Computed values

According to HSE06 + SOC, holes in the valence band of Sr2PdO3 (Immm) has a thermoelectric power at 600 K and a carrier density of 1e+18 cm⁻³ of 780 uV/K, a thermoelectric power at 600 K and a carrier density of 1e+19 cm⁻³ of 581 uV/K, a thermoelectric power at 600 K and a carrier density of 1e+20 cm⁻³ of 383 uV/K and a thermoelectric power at 600 K and a carrier density of 1e+21 cm⁻³ of 187 uV/K. According to HSE06 + SOC, CB electrons in Ca2ZrO4 (Pbam) has a thermoelectric power at 600 K and a carrier density of 1e+18 cm⁻³ of -613 uV/K, a thermoelectric power at 600 K and a carrier density of 1e+19 cm⁻³ of -416 uV/K, a thermoelectric power at 600 K and a carrier density of 1e+20 cm⁻³ of -228 uV/K and a thermoelectric power at 600 K and a carrier density of 1e+21 cm⁻³ of -88 uV/K. At the r2SCAN + SOC level, holes in α-GaPO4 (P3121) (remark: The holes are so heavy that they may hop rather than move in bands, which the calculation assumes) shows a thermoelectric power at 600 K and a carrier density of 1e+18 cm⁻³ of 868 uV/K, a thermoelectric power at 600 K and a carrier density of 1e+19 cm⁻³ of 670 uV/K, a thermoelectric power at 600 K and a carrier density of 1e+20 cm⁻³ of 471 uV/K and a thermoelectric power at 600 K and a carrier density of 1e+21 cm⁻³ of 271 uV/K. At the DFT-r2SCAN level, Ir3Sn7 (Im-3m) (T = 300 K) shows a frequency ω at which the normalized cumulative κ_L reaches 50% of 46 cm⁻¹ and a frequency ω at which the normalized cumulative κ_L reaches 90% of 110 cm⁻¹. At the DFT-r2SCAN level, RuBe2 (P63/mmc) shows a Δa/a_0 in percent at a ΔV/V_0 of 1% of 0.33 and an axial strain ε_c (%) at a volume strain of 1% of 0.34. According to r2SCAN+U, FeTiSbO6 (P42nm) has a r.m.s. amplitude of thermal vibration of Fe along the c-axis at T = 298 K of 0.056 angstrom, a u_rms of Fe perpendicular to c at 298 K of 0.068 angstrom, a r.m.s. amplitude of thermal vibration of Ti along the c-axis at T = 298 K of 0.055 angstrom, a u_rms of Ti perpendicular to c at 298 K of 0.066 angstrom, a r.m.s. amplitude of thermal vibration of Sb along the c-axis at T = 298 K of 0.048 angstrom and a u_rms of Sb perpendicular to c at 298 K of 0.054 angstrom. At the r2SCAN and r2SCAN+rVV10 level, Al2GeTe (I-42d) shows a high-frequency dielectric constant of 10.0, an ε_ionic of 2.29, a refractive index (RI) of 3.17, a birefringence δ of 0.029, a below-gap reflectance of 0.271 and an electronic part of the polarisability (α_el) of 19.0 Å³ per formula unit. According to HSE06 + SOC, holes in MgZnS2 (Cm) has a largest ratio of power factor to scattering time at room temperature of 19 ×10¹⁰ W/(m K² s), a largest ratio of power factor to scattering time at 600 K of 49 ×10¹⁰ W/(m K² s) and a largest ratio of power factor to scattering time at 900 K of 73 ×10¹⁰ W/(m K² s).